| Compound | System | Functional | Remark | Result |
|---|---|---|---|---|
| C dangling bond (backed by three Si) near the interface of nitrided SiO2 on 4H-SiC(11-20) | depth 0.8 Å in 4H-SiC, interface 2 | TASK | one site in one model; the same calculation in HSE06 failed its lab check | spacing of the (q/q−1) and (q+1/q) charge transition levels, U_eff = ε(q/q−1) − ε(q+1/q), at q = 0 1.85 eV |
| H_i near the Si3N4/Al0.25Ga0.75N interface, both polar faces of Al0.25Ga0.75N | N-face (000-1) Al0.25Ga0.75N/Si3N4 interface 2, 5.8 Å on the Al0.25Ga0.75N side, bonded to 1 N in charge state +1, to 3 Al in charge state -1 | TASK | one site in one model; the H stays a proton, with its electrons on the stack's own atoms; its depth differs with its charge; the same calculation in HSE06 missed its lab check | spacing of the (q/q−1) and (q+1/q) charge transition levels, U_eff = ε(q/q−1) − ε(q+1/q), at q = 0 -3.10 eV |
| N_O in amorphous In-Ga-Zn-O (In:Ga:Zn = 1:1:2) | O site originally coordinated by two Ga at 1.86 and 1.88 Å and one Zn at 1.99 Å | r²SCAN | a learned potential made the glass; not checked against measurements, and a related check on crystals missed; a single hole may be bound too weakly; one site in one model; includes a lasting rearrangement of the glass; the holes would rather be in the valence band | effective correlation energy U_eff 0.99 eV |
| self-trapped holes (a peroxide at charge +2) in amorphous In-Ga-Zn oxide (In:Ga:Zn = 2:1:2) | on atoms within a few Å of an O site at the top of the valence band, originally bonded to Ga at 1.90 Å, Zn at 1.94 Å, Zn at 2.04 Å, In at 2.11 Å | r²SCAN | a learned potential made the glass; not checked against measurements, and a related check on crystals missed; a single hole may be bound too weakly; one site in one model; includes a lasting rearrangement of the glass; the holes would rather be in the valence band | effective correlation energy U_eff 0.12 eV |